Calculated properties

Calculations on In4CdP4Se [R3m, no. 160] (at 600 K) with r²SCAN+rVV10 yield a third- to second-order force ratio F3/F2 in percent at classical thermal displacements of 26, a 4ph percentage of the scattering rate of heat-carrying modes of 34 and a percentage of lattice thermal conductivity from wave-like tunnelling of 2.
Calculations on VCdO3Cl [Pnma, no. 62] (at 300 K) with r2SCAN yield a third- to second-order force ratio F3/F2 in percent at classical thermal displacements of 16, a 4ph percentage of the scattering rate of heat-carrying modes of 17 and a percentage of lattice thermal conductivity from wave-like tunnelling of 20.
With r2SCAN, we obtain for HoAsS [Pnma] (at 600 K) a third- to second-order force ratio F3/F2 in percent at classical thermal displacements of 23, a 4ph percentage of the scattering rate of heat-carrying modes of 16 and a percentage of lattice thermal conductivity from wave-like tunnelling of 4.
Calculations on Mo2TeSe3 [P3m1, no. 156] (at 600 K) with r²SCAN+rVV10 yield a third- to second-order force ratio F3/F2 in percent at classical thermal displacements of 18, a 4ph percentage of the scattering rate of heat-carrying modes of 5 and a percentage of lattice thermal conductivity from wave-like tunnelling of 0.00.
With r2SCAN, we obtain for CuBaP [P-6m2, no. 187] (at 300 K) a third- to second-order force ratio F3/F2 in percent at classical thermal displacements of 20, a 4ph percentage of the scattering rate of heat-carrying modes of 6 and a percentage of lattice thermal conductivity from wave-like tunnelling of 1.
Calculations on Bi2EuO4I [P4/mmm, no. 123] (at 300 K) with r2SCAN yield a third- to second-order force ratio F3/F2 in percent at classical thermal displacements of 16, a 4ph percentage of the scattering rate of heat-carrying modes of 14 and a percentage of lattice thermal conductivity from wave-like tunnelling of 3.
With r2SCAN, we obtain for Gd4Zr3O12 [P-1] (at 300 K) a third- to second-order force ratio F3/F2 in percent at classical thermal displacements of 14, a 4ph percentage of the scattering rate of heat-carrying modes of 4 and a percentage of lattice thermal conductivity from wave-like tunnelling of 8.
With r²SCAN+rVV10, we obtain for La2Te2S [Cmc21] (at 300 K) a third- to second-order force ratio F3/F2 in percent at classical thermal displacements of 19, a 4ph percentage of the scattering rate of heat-carrying modes of 7 and a percentage of lattice thermal conductivity from wave-like tunnelling of 6.
With r2SCAN, we obtain for InNaS2 [R-3m, no. 166] (at 300 K) a third- to second-order force ratio F3/F2 in percent at classical thermal displacements of 22, a 4ph percentage of the scattering rate of heat-carrying modes of 9 and a percentage of lattice thermal conductivity from wave-like tunnelling of 6.
With r2SCAN, we obtain for CaAs2O6 [P-31m, no. 162] (at 300 K) a third- to second-order force ratio F3/F2 in percent at classical thermal displacements of 11, a 4ph percentage of the scattering rate of heat-carrying modes of 4 and a percentage of lattice thermal conductivity from wave-like tunnelling of 2.
Calculations on SnCdSbAs [Cc, no. 9] (at 300 K) with r²SCAN+rVV10 yield a third- to second-order force ratio F3/F2 in percent at classical thermal displacements of 19, a 4ph percentage of the scattering rate of heat-carrying modes of 18 and a percentage of lattice thermal conductivity from wave-like tunnelling of 2.
With r2SCAN, we obtain for ZnCa2N2 [I4/mmm, no. 139] (at 300 K) a third- to second-order force ratio F3/F2 in percent at classical thermal displacements of 17, a 4ph percentage of the scattering rate of heat-carrying modes of 6 and a percentage of lattice thermal conductivity from wave-like tunnelling of 2.